DFT results

- Ru6Al [R-3, no. 148], in the unit cell of Cu6Al: DFT (r2SCAN) D(E) averaged from about 0.2 eV below to about 0.2 eV above E_F 0.956 states/eV per atom
- V2SiGe [Pmmm], on the lattice of Ti2SiGe: revTPSS D(E) averaged from about 0.2 eV below to about 0.2 eV above E_F 0.902 states/eV per atom, mean magnitude of the group velocity on the Fermi surface 3.810 10⁵ m/s
- Ca3ZnO [Pm-3m, no. 221], +2% (110) biaxial strain: DFT (LDA) D(E) averaged from about 0.2 eV below to about 0.2 eV above E_F 0.731 states/eV per atom, strain energy per atom 5.530 meV per atom, average in-plane normal stress (+ tensile, − compressive) 2.209 GPa
- GdPd2In3 [P6/mmm, no. 191]: hybrid DFT (HSE06) D(E) averaged from about 0.2 eV below to about 0.2 eV above E_F 0.359 states/eV per atom, spin polarization ratio near the Fermi energy -3.10 %, maximum local spin moment 7.177 μ_B